DFT results

Task: estimate the DFT-PBEsol result for Ga substituting for Al in Al2MnWO8 (Cmmm) (1 in 4).
Answer: cell spin magnetic moment 6 μB and highest spin magnetic moment among all atomic sites 2.464 μB

Task: estimate the DFT-PBEsol result for antimony replacing selenium in Ag₂HgSiS₂Se₂ (C2, #5) (1 in 8) (remark: doubtful).
Answer: cell spin magnetic moment 0.327 μB and highest spin magnetic moment among all atomic sites 0.063 μB

Task: estimate the DFT-r2SCAN result for Y3IrCu2Al3 (P-62m).
Answer: density 6.374 g/cm³, nearest-neighbor distance averaged over all atoms 2.745 Å, lattice parameter a 6.979 Å, length of lattice vector c 4.119 Å and mean bond length at the Cu site for 9-fold coordination 2.877 Å

Task: estimate the PET-OMat-S (machine-learned potential) result for a (1 1 0) slab of palladium telluride Pd₅Te (C2/m, #12) (9.2 Å film).
Answer: surface energy γ 0.9 J/m^2

Q: What does DFT-r2SCAN give for N substituting for O in Hg2OCl (P-1) (1 in 8)?
A: The lattice parameter a is 5.966 Å, the b-axis lattice constant is 6.791 Å, the length of lattice vector c is 9.627 Å and the volume change per atom is 1.026 %.

Q: What does DFT-HSE06 give for a neutral oxygen vacancy in calcium titanium oxide CaTiO₃ (R3̄, #148) (40-atom cell, from the pure elements)?
A: The formation energy E_f is 5.9 eV.

Task: estimate the DFT-HSE06 result for a (0 1 0) slab of ordered In₀.₈Ga₀.₂Te (Immm, #71) (12.3 Å film) (remark: doubtful: it includes the strain energy of another functional's geometry).
Answer: surface energy γ 0.1 J/m^2

Task: estimate the DFT-r2SCAN result for Al₂Ga₃N₃As₂ (C2, #5).
Answer: energy of mixing ΔE_mix (reference states: Al₅N₃As₂ and Ga₅N₃As₂, both in space group C2) -41.48 meV per atom

Task: estimate the mBEEF result for the magnesium rhodium gallium boride Mg₂Rh₅GaB₂ (P4/mbm, #127).
Answer: average DOS within approximately ±0.4 eV of the Fermi level 0.257 states/eV per atom

Task: estimate the r²SCAN+SOC result for intermetallic Sr₆RhPt (P3̄1c, #163).
Answer: average DOS within approximately ±0.4 eV of the Fermi level 0.601 states/eV per atom

Task: estimate the vdW-DF3-opt2 result for a (1 1 0) slab of intermetallic Ag₇Cu (P4/mmm, #123) (10.1 Å film).
Answer: E_vac − EF 4.6 eV

Task: estimate the DFT-PBEsol result for the scandium silver oxide ScAg₅O₉ (P1, #1) (far pair).
Answer: calculated maximum gap around the Fermi energy 0.418 eV and calculated electronic gap between occupied and empty levels 0.418 eV